Simulation summary

NaKSi$_2$ (I4$_1$/acd) was studied in r2SCAN, where its V/N equals 26.8 Å³/atom. Within r2SCAN+rVV10, Ge$_4$Te$_5$ (P-3m1) is found to have a V/N of 27.2 Å³/atom. Within r2SCAN, Sn$_4$SbPTe$_4$ (C2/m) is found to have a V/N of 30.1 Å³/atom. PdKCsC$_2$ (P4$_1$2$_1$2) was studied in r2SCAN, where its V/N equals 26.6 Å³/atom. Within r2SCAN, InHf$_3$N (Cmcm) is found to have a V/N of 17.7 Å³/atom. Ta$_4$C$_3$S$_2$ (P3m1) was studied in r2SCAN, where its V/N equals 13.9 Å³/atom. Within r2SCAN+U, WVCa$_2$O$_6$ (P2$_1$/c) is found to have a V/N of 11.7 Å³/atom. Within r2SCAN, Zn$_2$HgSe$_3$ (Cmc2$_1$) is found to have a V/N of 24.8 Å³/atom.